Simulation summary

When CH3CH2I(a) → CH2CH2I(a) + H(a) on the W(110) facet is calculated with harmonic transition-state theory on optB88-vdW//rev-vdW-DF2 (remark: the same calculation in rev-vdW-DF2 missed its lab check on barriers; further bonds break past the saddle), the log10 k_f(200 °C) in s⁻¹ is 11.7, the log10 k_f(300 °C) in s⁻¹ is 11.8, the log10 k_f(400 °C) in s⁻¹ is 11.8, the log10 k_b (s⁻¹ per site, unit coverages) at 300 °C is 8.0 and the log10 of the reactive uptake coefficient per gas-surface collision at T = 300 °C is 0.0.
When the reaction SiOC(CH3)(CHC(CH3)(O))* → acac* + Si* on Si-terminated NiSi2(111) (acac: acetylacetonate) is calculated with harmonic transition-state theory on RPBE//rev-vdW-DF2, the log10 k_f(200 °C) in s⁻¹ is 5.4, the log10 k_f(300 °C) in s⁻¹ is 7.0, the log10 k_f(400 °C) in s⁻¹ is 8.0 and the log10 k_b (s⁻¹ per site, unit coverages) at 300 °C is 4.6.
We ran harmonic transition-state theory on RPBE//rev-vdW-DF2 on *RuCl4 → *RuCl3 + *Cl on RuAl(100) (Al-terminated) and found that its log10 k_f(200 °C) in s⁻¹ is 8.2, its log10 k_f(300 °C) in s⁻¹ is 9.0, its log10 k_f(400 °C) in s⁻¹ is 9.7 and its log10 of the reactive uptake coefficient per gas-surface collision at T = 300 °C is 0.0.
When ScBr3* + AlI2* → AlBrI2* + ScBr2* on Al3Sc(111) (Al/Sc termination) is calculated with harmonic transition-state theory on rev-vdW-DF2 (remark: this method missed its lab check on barriers; the barrier may be too low, as DFT didn't follow the whole path), the log10 k_fwd (s⁻¹ per site, unit coverages) at 200 °C is 5.6, the log10 k_fwd (s⁻¹ per site, unit coverages) at 300 °C is 7.0, the log10 k_fwd (s⁻¹ per site, unit coverages) at 400 °C is 8.0 and the log10 k_b (s⁻¹ per site, unit coverages) at 300 °C is 13.1.
When the reaction SiBr3N(CH3)2* → SiBr2N(CH3)2* + Br* on Si-terminated tetragonal MoSi2(112) is calculated with harmonic transition-state theory on optB88-vdW//rev-vdW-DF2 (remark: the same calculation in rev-vdW-DF2 missed its lab check on barriers), the log10 k_f(200 °C) in s⁻¹ is 6.4, the log10 k_f(300 °C) in s⁻¹ is 7.5, the log10 k_f(400 °C) in s⁻¹ is 8.3, the log10 k_b (s⁻¹ per site, unit coverages) at 300 °C is -5.5 and the log10 of the reactive uptake coefficient per gas-surface collision at T = 300 °C is -2.2.
When the reaction Mo(Cp)* + O* → Mo* + cyclo[CH(O)CHCHCHCH]* on Mo(321) is calculated with harmonic transition-state theory on RPBE//rev-vdW-DF2 (remark: only an estimate, as no saddle converged), the log10 k_fwd (s⁻¹ per site, unit coverages) at 200 °C is -10.8, the log10 k_fwd (s⁻¹ per site, unit coverages) at 300 °C is -6.5, the log10 k_fwd (s⁻¹ per site, unit coverages) at 400 °C is -3.4 and the log10 k_b (s⁻¹ per site, unit coverages) at 300 °C is 6.9.
When CH2CHCHCH2(a) → CH2CHCCH2(a) + H(a) on the Rh(211) facet is calculated with harmonic transition-state theory on r2SCAN+rVV10//rev-vdW-DF2 (remark: the same calculation in rev-vdW-DF2 missed its lab check on barriers; the slab's lower magnetic state isn't used), the log10 k_f(200 °C) in s⁻¹ is 3.3, the log10 k_f(300 °C) in s⁻¹ is 4.9, the log10 k_f(400 °C) in s⁻¹ is 6.1, the log10 k_b (s⁻¹ per site, unit coverages) at 300 °C is 7.9 and the log10 of the reactive uptake coefficient per gas-surface collision at T = 300 °C is 0.0.
We ran harmonic transition-state theory on optB88-vdW//rev-vdW-DF2 on the reaction CHNH* → HCN* + H* on Si-terminated C49-TiSi2(021) (axes a < c < b) (remark: the same calculation in rev-vdW-DF2 missed its lab check on barriers) and found that its log10 k_f(200 °C) in s⁻¹ is 5.4, its log10 k_f(300 °C) in s⁻¹ is 6.7, its log10 k_f(400 °C) in s⁻¹ is 7.6 and its log10 k_b (s⁻¹ per site, unit coverages) at 300 °C is 4.0.
When CH2CCH2(a) → CH2CCH(a) + H(a) on the Ru(0001) facet is calculated with harmonic transition-state theory on rev-vdW-DF2 (remark: this method missed its lab check on barriers), the log10 k_f(200 °C) in s⁻¹ is 9.6, the log10 k_f(300 °C) in s⁻¹ is 10.2, the log10 k_f(400 °C) in s⁻¹ is 10.7, the log10 k_b (s⁻¹ per site, unit coverages) at 300 °C is 4.9 and the log10 of the reactive uptake coefficient per gas-surface collision at T = 300 °C is 0.0.
When COOH* → CO2* + H* on Ni/Si-terminated NiSi(111) is calculated with harmonic transition-state theory on r2SCAN+rVV10//rev-vdW-DF2 (remark: the same calculation in rev-vdW-DF2 missed its lab check on barriers), the log10 k_f(200 °C) in s⁻¹ is 6.4, the log10 k_f(300 °C) in s⁻¹ is 7.6, the log10 k_f(400 °C) in s⁻¹ is 8.4 and the log10 k_b (s⁻¹ per site, unit coverages) at 300 °C is 1.1.
When the reaction TaCp(CO)4* → Ta(cyclo[CCHCHCHCH])(CO)4* + H* on Al-terminated Al3Ta(110) is calculated with harmonic transition-state theory on rev-vdW-DF2 (remark: this method missed its lab check on barriers), the log10 k_f(200 °C) in s⁻¹ is -1.0, the log10 k_f(300 °C) in s⁻¹ is 1.6, the log10 k_f(400 °C) in s⁻¹ is 3.4, the log10 k_b (s⁻¹ per site, unit coverages) at 300 °C is -1.3 and the log10 of the reactive uptake coefficient per gas-surface collision at T = 300 °C is -9.6.
We ran harmonic transition-state theory on RPBE//rev-vdW-DF2 on *CH2NCH → *CHNCH + *H on CoSi2(111) (Si-terminated) and found that its log10 k_f(200 °C) in s⁻¹ is 9.9, its log10 k_f(300 °C) in s⁻¹ is 10.5, its log10 k_f(400 °C) in s⁻¹ is 10.9 and its log10 k_b (s⁻¹ per site, unit coverages) at 300 °C is 9.3.
When the reaction NH* → H* + N* on Mo/N-terminated β-Mo2N(001) is calculated with harmonic transition-state theory on rev-vdW-DF2 (remark: this method missed its lab check on barriers), the log10 k_f(200 °C) in s⁻¹ is 2.9, the log10 k_f(300 °C) in s⁻¹ is 4.7, the log10 k_f(400 °C) in s⁻¹ is 6.0 and the log10 k_b (s⁻¹ per site, unit coverages) at 300 °C is 2.5.
We ran harmonic transition-state theory on RPBE//rev-vdW-DF2 on the CH2C(O)CHNCH* + O* → CH2C(O)CHNC* + OH* step on the (111) surface of Cu and found that its log10 k_fwd (s⁻¹ per site, unit coverages) at 200 °C is 11.0, its log10 k_fwd (s⁻¹ per site, unit coverages) at 300 °C is 11.4, its log10 k_fwd (s⁻¹ per site, unit coverages) at 400 °C is 11.6 and its log10 k_b (s⁻¹ per site, unit coverages) at 300 °C is 7.8.
We ran harmonic transition-state theory on r2SCAN+rVV10//rev-vdW-DF2 on the reaction CH3N(CH3)CH2C(CH3)O(a) → CH3N(CH3)CH2C(CH2)O(a) + H(a) on δ-Ni2Si(100), Ni termination, b < a < c axis convention (remark: the same calculation in rev-vdW-DF2 missed its lab check on barriers) and found that its log10 k_f(200 °C) in s⁻¹ is 9.5, its log10 k_f(300 °C) in s⁻¹ is 9.9, its log10 k_f(400 °C) in s⁻¹ is 10.3, its log10 k_b (s⁻¹ per site, unit coverages) at 300 °C is 8.0 and its log10 of the reactive uptake coefficient per gas-surface collision at T = 300 °C is 0.0.
When the reaction AlH3(N(CH3)3)* → AlH2(N(CH3)3)* + H* on Ir(111) precovered with 11.6 F per nm² (1.03 nm² cell) is calculated with harmonic transition-state theory on r2SCAN+rVV10//rev-vdW-DF2 (remark: the same calculation in rev-vdW-DF2 missed its lab check on clean surfaces' barriers; it may split as it lands; the saddle has no imaginary mode on a rigid slab; may be too fast, as any rise to the separated fragments isn't counted), the log10 k_f(200 °C) in s⁻¹ is 10.6, the log10 k_f(300 °C) in s⁻¹ is 10.9 and the log10 k_f(400 °C) in s⁻¹ is 11.1.
When the reaction CO* → C* + O* on N/Ti-terminated TiN(100) is calculated with harmonic transition-state theory on optB88-vdW//rev-vdW-DF2 (remark: the same calculation in rev-vdW-DF2 missed its lab check on barriers), the log10 k_f(200 °C) in s⁻¹ is -5.2, the log10 k_f(300 °C) in s⁻¹ is -2.3, the log10 k_f(400 °C) in s⁻¹ is -0.2, the log10 k_b (s⁻¹ per site, unit coverages) at 300 °C is 3.5 and the log10 of the reactive uptake coefficient per gas-surface collision at T = 300 °C is -10.3.
When adsorbed Si2H6 + adsorbed I → adsorbed SiH3SiH2 + adsorbed HI on Si-terminated TaSi2(10-12) is calculated with harmonic transition-state theory on rev-vdW-DF2 (remark: this method missed its lab check on barriers; an adsorbate has partly split; the surface itself rearranges), the log10 k_fwd (s⁻¹ per site, unit coverages) at 200 °C is 0.3, the log10 k_fwd (s⁻¹ per site, unit coverages) at 300 °C is 2.6 and the log10 k_fwd (s⁻¹ per site, unit coverages) at 400 °C is 4.3.
We ran harmonic transition-state theory on RPBE//rev-vdW-DF2 on the surface reaction CH2OH* → CHOH* + H* on the Al-terminated γ-TiAl(110) surface and found that its log10 k_f(200 °C) in s⁻¹ is 2.1, its log10 k_f(300 °C) in s⁻¹ is 4.0, its log10 k_f(400 °C) in s⁻¹ is 5.3 and its log10 k_b (s⁻¹ per site, unit coverages) at 300 °C is 5.3.
When CH3CHOH(a) → CH3CHO(a) + H(a) on the Co(0001) facet is calculated with harmonic transition-state theory on r2SCAN+rVV10//rev-vdW-DF2 (remark: the same calculation in rev-vdW-DF2 missed its lab check on barriers), the log10 k_f(200 °C) in s⁻¹ is 8.0, the log10 k_f(300 °C) in s⁻¹ is 9.0, the log10 k_f(400 °C) in s⁻¹ is 9.7 and the log10 k_b (s⁻¹ per site, unit coverages) at 300 °C is 1.2.
When the reaction Ni(CH3C(O)CHC(CH2)O)* → Ni* + CH3C(O)CHC(CH2)O* on Ni(111) is calculated with harmonic transition-state theory on optB88-vdW//rev-vdW-DF2 (remark: the same calculation in rev-vdW-DF2 missed its lab check on barriers), the log10 k_f(200 °C) in s⁻¹ is 4.2, the log10 k_f(300 °C) in s⁻¹ is 5.8, the log10 k_f(400 °C) in s⁻¹ is 6.8 and the log10 k_b (s⁻¹ per site, unit coverages) at 300 °C is 11.6.
We ran harmonic transition-state theory on r2SCAN+rVV10//rev-vdW-DF2 on the reaction Al(C2H5)3Cl* + RhCl2* → Al(C2H5)2Cl* + Rh(C2H5)Cl2* on Al/Rh-terminated RhAl(110) (remark: the same calculation in rev-vdW-DF2 missed its lab check on barriers; the saddle is only one stage's, and another may be higher; DFT didn't follow the whole path) and found that its log10 k_fwd (s⁻¹ per site, unit coverages) at 200 °C is 5.1, its log10 k_fwd (s⁻¹ per site, unit coverages) at 300 °C is 6.6, its log10 k_fwd (s⁻¹ per site, unit coverages) at 400 °C is 7.6 and its log10 k_b (s⁻¹ per site, unit coverages) at 300 °C is 0.4.
We ran harmonic transition-state theory on rev-vdW-DF2 on the elementary step C2H2* → CHC* + H* on the Ru/Si-terminated (110) surface of RuSi in the CsCl structure type (remark: this method missed its lab check on barriers) and found that its log10 k_f(200 °C) in s⁻¹ is 2.6, its log10 k_f(300 °C) in s⁻¹ is 4.6, its log10 k_f(400 °C) in s⁻¹ is 6.0, its log10 k_b (s⁻¹ per site, unit coverages) at 300 °C is 5.8 and its log10 of the reactive uptake coefficient per gas-surface collision at T = 300 °C is 0.0.
We ran harmonic transition-state theory on RPBE//rev-vdW-DF2 on the decomposition of the SiH adsorbate to H and Si adatoms on silicon-terminated tetragonal WSi2(112) and found that its log10 k_f(200 °C) in s⁻¹ is 10.4, its log10 k_f(300 °C) in s⁻¹ is 10.9, its log10 k_f(400 °C) in s⁻¹ is 11.2 and its log10 k_b (s⁻¹ per site, unit coverages) at 300 °C is 6.3.